DFT results

Q: What does DD-RSH-CAM give for the Ag_{Al} defect in tetragonal ordered Ga0.5Al0.5Sb in P-4m2, #115 (alloy with ordered site occupancies)?
A: The Ag–Sb nearest-neighbour bond length for charge -1 is 2.68 Å, the off-center distance of the Ag dopant, charge state -1 is 0.01 Å, the Ag–Sb nearest-neighbour bond length for charge -2 is 2.68 Å and the off-center distance of the Ag dopant, charge state -2 is 0.01 Å.